Computed values

| Crystal | System | Theory | Remark | Log10 of the reaction probability per collision from the gas (300 °C, if the layer doesn't block it) |
|---|---|---|---|---|
| the reaction CH3OH* → CH3* + OH* on Mo(110) precovered with 7.1 CO per nm² | 1.12 nm² cell | harmonic transition-state theory on optB88-vdW//rev-vdW-DF2 | the same calculation in rev-vdW-DF2 missed its lab check on clean surfaces' barriers; a lower path, on which other bonds change too, may exist; any barrier to entering the layer is left out | -2.1 |